First-principles data

## Cu3O4 [C2/m]
r2SCAN+rVV10 results
ρ: 6.15 g/cm^3
energy above the lowest-energy combination of other phases: 89 meV atom⁻¹
cohesion energy: 4.02 eV per atom

## double perovskite La₂NiTiO₆
a test of r2SCAN+U's magnetic order (no splitting calculated) results
average altermagnetic spin splitting (HSE06): 0.000 eV

## SrPbF6 [R-3]
r²SCAN results
calculated bandgap energy: 3.7 eV

## SrTa2O6 [P63/mcm]
r²SCAN results
εs: 16
observed: SrTa2O6 (phase not stated): static permittivity 110